compound	theory	remark	log10 k_des(200 °C) in s⁻¹	log10 k_des(300 °C) in s⁻¹	log10 k_des(400 °C) in s⁻¹
O2* on Ir(211)	detailed balance with unit sticking on rev-vdW-DF2	this method missed its lab check on binding energies	-10.3	-5.6	-2.4